Simulation summary

Compound  Method  Minimum germanium–sulfur bond distance d_min [Å]  Minimum copper–sulfur bond distance d_min [Å]
low-temperature argyrodite Cu8GeS6  DFT-r2SCAN  2.19  2.20